Calculated properties

[r2SCAN] HgS4Zn3 (No. 215), atomic ordering with P-42m symmetry: energy relative to the ordered P-43m structure = 0.001 meV atom⁻¹